Computed values

Compound, Symmetry, System, Theory, Remark, Interaction energy of the pair (negative for attraction) [eV]
Mg7AgSi4, P-1, close pair, HSE06 hybrid DFT, doubtful: it includes the strain energy of another functional's geometry, 0.104